Computed values

A Sb-site vacancy (VSb) in weberite calcium pyroantimonate (4d site at (0.25, 0.25, 0.75), at the chemical potential limit giving the lowest defect formation energy) was studied in r²SCAN with HSE06 band edges, where its formation energy with Fermi level at valence band top (charge +3) equals 3.56 eV, its formation energy with Fermi level at valence band top (charge +2) equals 5.03 eV, its formation energy with Fermi level at valence band top (charge -1) equals 10.39 eV, its formation energy with Fermi level at valence band top (charge -2) equals 12.57 eV, its formation energy with Fermi level at valence band top (charge -3) equals 15.09 eV and its formation energy with Fermi level at valence band top (charge -4) equals 17.43 eV.
Within r²SCAN with HSE06 band edges, a Mg-site vacancy (VMg) in MgSn(BO3)2 (R-3) (growth conditions most conducive to defect formation) (remark: further charges may be stable) is found to have a formation energy with Fermi level at valence band top (charge -1) of 6.56 eV and a formation energy with Fermi level at valence band top (charge -2) of 8.81 eV.
Within r²SCAN with HSE06 band edges, substitutional Cl on the O site (ClO) in Mg2Ti3O8 (P6_3mc) (6c site at fractional coordinates (0.16, 0.84, 0.27), growth optimized for forming this defect) (remark: further charges may be stable) is found to have a formation energy with Fermi level at valence band top (charge +1) of -2.64 eV and a formation energy with Fermi level at valence band top (charge 0) of 0.95 eV.
Br on Se's site in Sc2Se3 (C2/m) (site 4i at 0.26 0 0.75, in the growth that favours it most) was studied in r²SCAN with HSE06 band edges, where its formation energy with Fermi level at valence band top (charge +1) equals -1.04 eV and its formation energy with Fermi level at valence band top (charge 0) equals 0.34 eV.
Within r²SCAN with HSE06 band edges, a Ba-site vacancy (VBa) in barium indate (Ima2) (growth conditions most conducive to defect formation) (remark: further charges may be stable) is found to have a formation energy with Fermi level at valence band top (charge -1) of 4.59 eV and a formation energy with Fermi level at valence band top (charge -2) of 5.22 eV.
Ga on S's site in AuGaS2 (Cc) (site 4a at 0.17 0.38 0.18, in the growth that favours it most) was studied in r²SCAN with HSE06 band edges (remark: further charges may be stable), where its formation energy with Fermi level at valence band top (charge -3) equals 8.71 eV.
Within r²SCAN+rVV10 with HSE06 band edges, a Sn-site vacancy (VSn) in tetragonal tin monoxide (growth conditions most conducive to defect formation) (remark: further charges may be stable) is found to have a formation energy with Fermi level at valence band top (charge -2) of 1.82 eV.
Sb on Te's site in Na2Te2O5 (C2/c) (site 8f at 0.19 0.41 0.45, in the growth that favours it most) was studied in r²SCAN with HSE06 band edges, where its formation energy with Fermi level at valence band top (charge +1) equals 1.40 eV, its formation energy with Fermi level at valence band top (charge 0) equals 1.69 eV and its formation energy with Fermi level at valence band top (charge -1) equals 3.16 eV.
A N-site vacancy (VN) in Be2PN3 (Cmc2_1) (Wyckoff site 8b, x = 0.16, y = 0.17, z = 0.38, growth conditions minimizing the defect formation energy) was studied in r²SCAN with HSE06 band edges (remark: further charges may be stable), where its formation energy with Fermi level at valence band top (charge +3) equals -2.33 eV, its formation energy with Fermi level at valence band top (charge +2) equals -1.78 eV, its formation energy with Fermi level at valence band top (charge +1) equals -0.88 eV, its formation energy with Fermi level at valence band top (charge 0) equals 3.93 eV, its formation energy with Fermi level at valence band top (charge -1) equals 8.41 eV and its formation energy with Fermi level at valence band top (charge -2) equals 13.45 eV.
C on Si's site in Ir3Si5 (P21/c) (site 4e at 0.45 0.22 0.31, in the growth that favours it most) was studied in r²SCAN with HSE06 band edges (remark: further charges may be stable), where its formation energy with Fermi level at valence band top (charge 0) equals 3.50 eV and its formation energy with Fermi level at valence band top (charge -2) equals 6.16 eV.
Within r²SCAN with HSE06 band edges, O vacancy in Ba7Zr(BO3)6 (R-3) (site 18f at 0.04 0.87 0.17, in the growth that favours it most) is found to have a formation energy with Fermi level at valence band top (charge +2) of -4.49 eV, a formation energy with Fermi level at valence band top (charge +1) of -1.65 eV, a formation energy with Fermi level at valence band top (charge 0) of 1.79 eV, a formation energy with Fermi level at valence band top (charge -1) of 7.01 eV and a formation energy with Fermi level at valence band top (charge -2) of 12.60 eV.
An O-site vacancy (VO) in K2NiF4-type dicalcium silicate (4c site at fractional coordinates (0, 0.5, 0), growth optimized for forming this defect) was studied in r²SCAN with HSE06 band edges (remark: further charges may be stable), where its formation energy with Fermi level at valence band top (charge +2) equals -5.64 eV, its formation energy with Fermi level at valence band top (charge +1) equals -2.34 eV and its formation energy with Fermi level at valence band top (charge 0) equals 1.35 eV.
Substitutional Cl on the O site (ClO) in SrBe3O4 (P-62c) (defect at 2d (2/3, 1/3, 0.25), optimal synthesis conditions for its formation) was studied in r²SCAN with HSE06 band edges, where its formation energy with Fermi level at valence band top (charge +1) equals -1.61 eV.
A Sc-site vacancy (VSc) in BaAgScSe3 (P2_1/m) (growth conditions most conducive to defect formation) was studied in r²SCAN+rVV10 with HSE06 band edges, where its formation energy with Fermi level at valence band top (charge +1) equals 2.09 eV, its formation energy with Fermi level at valence band top (charge -2) equals 2.44 eV and its formation energy with Fermi level at valence band top (charge -3) equals 3.26 eV.
Pt on the Ca site (PtCa) in Ca2Pt3O8 (R-3m) (assuming phase equilibrium with the bulk decomposition products) was studied in r²SCAN with HSE06 band edges (remark: further charges may be stable), where its formation energy with Fermi level at valence band top (charge +1) equals 2.03 eV, its formation energy with Fermi level at valence band top (charge 0) equals 1.91 eV and its formation energy with Fermi level at valence band top (charge -1) equals 4.94 eV.
Substitutional C on the N site (CN) in BaSi6N8 (Imm2) (4d site at (0, 0.32, 0.14), at the chemical potential limit giving the lowest defect formation energy) was studied in r²SCAN with HSE06 band edges, where its formation energy with Fermi level at valence band top (charge +1) equals 1.37 eV, its formation energy with Fermi level at valence band top (charge 0) equals 1.83 eV and its formation energy with Fermi level at valence band top (charge -1) equals 3.57 eV.